Computed values

Task: estimate the r2SCAN+rVV10 result for the etch step (*Si)3Si• + CCl4(g) → (*Si)3SiCl + CCl3(g) (the dangling bond taking Cl from CCl4) on H-terminated Si(111) (one H per surface Si atom) (1.15 nm² slab model).
Answer: length of the new Si-Cl bond in the product 2.09 Å

Task: estimate the r2SCAN+rVV10 result for the etch step (*CH2)2(*O)SiF + HCl(g) → (*CH2)(*O)SiClF + *CH3 (HCl breaking the Si-C back bond; CH2 in place of two of the site's O neighbours) on hydroxylated α-cristobalite SiO₂(101) surface with a single-silanol density of 4.9 OH/nm² (A = 1.63 nm² per surface cell).
Answer: length of the new Si-Cl bond in the product 2.06 Å and length of the new C-H bond in the product 1.08 Å